Computed values

Crystal, Symmetry, System, Theory, Remark, Segregation energy per As atom from the bulk to the relaxed fracture surface (negative for an embrittler) [eV], Relative shift of the relaxed separation work from the pure-crystal value [%]
Mo, Im-3m, "cleavage through a sheet of As on Mo sites in the (100) plane, 2.52 As per nm² or 1 per 4 primitive cells of the plane, neutral cell, cut between atomic planes 1.58 Å apart", RPBE on rescaled r2SCAN geometries, the same calculation in r2SCAN missed its lab check; may be of another magnetic state, -2.37, -15.8